{"compound": "alpha-quartz SiO2", "space_group": "P3221", "system": "Zr on Si's site next to interstitial F, charge 0, spin 1/2, about C1 symmetry, nucleus: Zr with 4 O at 1.91 to 2.16 Å and 1 F at 2.07 Å, part of the defect, 2.16 Å from the atom with the most spin", "method": "DD-PBE0 on HSE06 geometries", "remark": "the sign means little, as η is near 1", "quadrupole interaction constant eQV_zz/h for zirconium-91 [MHz]": -31.1}
{"compound": "bare monoclinic HfO2(-111)", "system": "N atom (bonded to 3 F, and to Hf of the surface) of intact adsorbed NF3, coverage 0.76 per nm²", "method": "PBEsol ΔSCF on r2SCAN+rVV10 geometries", "remark": "its lab check passed, but had no case like this; at best metastable, as a reacted form is lower; less sure, as electrons probably drifted into a level that the hole pulls down", "BE(N 1s) relative to E_vac of the surface prior to adsorption (single-line experimental calibration) [eV]": 412.50}